First-principles data

[AM05] Ni6AlSb in Pmm2: N(E) within ~0.4 eV of EF = 0.763 states/eV per atom
[PBEsol] Hf5CN4 in R-3m, O_N defect (site 1 of 2), 8.33% O: N(E) within ~0.4 eV of EF = 0.273 states/eV per atom